{"compound": "HfTiZr2N4", "space_group": "P-6m2", "system": "1 + 1 superlattice", "method": "PET-OMAD-S (machine-learned potential)", "formation energy [eV/atom]": -1.9}
{"compound": "orthorhombic ScVAl2Sb2 (scandium vanadium aluminum antimonide)", "space_group": "F222", "method": "DFT (LDA)", "formation energy [eV/atom]": -0.2}
{"compound": "monoclinic InGa3As2SbP", "space_group": "Pm", "system": "2 + 2 superlattice", "method": "DFT-PBEsol", "formation energy [eV/atom]": -0.2}
{"compound": "hexagonal NbWS4 (niobium tungsten sulfide)", "space_group": "P-6m2", "method": "PBE+D3(BJ)", "formation energy [eV/atom]": -1.0}
{"compound": "orthorhombic AuSn2Sb2 (gold tin antimonide)", "space_group": "Pban", "system": "2 + 2 superlattice", "method": "DFT-PBE", "formation energy [eV/atom]": 0.0}
{"compound": "tetragonal Zn4S2TeSe", "space_group": "P-4m2", "system": "1 + 1 superlattice", "method": "LAK", "remark": "doubtful: it includes the strain energy of another functional's geometry", "formation energy [eV/atom]": -0.9}
{"compound": "trigonal HfTaNbC3 (hafnium tantalum niobium carbide)", "space_group": "P3m1", "method": "DFT-PBE", "remark": "doubtful: it includes the strain energy of another functional's geometry", "formation energy [eV/atom]": -0.8}
{"compound": "tetragonal Ag-Cu-Al compound Ag2CuAl", "space_group": "P4/mmm", "method": "DFT (LDA)", "formation energy [eV/atom]": -0.1}